Q: What does SCAN+rVV10 give for orthorhombic VB in Pnma?
A: The density of states within about 0.4 eV of the Fermi level is 0.277 states/eV per atom.

Task: estimate the GGA-PBEsol result for tetragonal Fe₂RuRhPt₂ in P4mm (2 + 2 superlattice).
Answer: density of states within about 0.4 eV of the Fermi level 1.185 states/eV per atom, spin polarisation near the Fermi level 8.29 %, largest spin moment on one atom 2.642 μB, magnetocrystalline anisotropy (positive for an easy axis) 0.193 meV/atom, magnetocrystalline anisotropy per volume (positive for an easy axis) 2.341 MJ/m³ and orbital moment of the most magnetic element 0.053 μB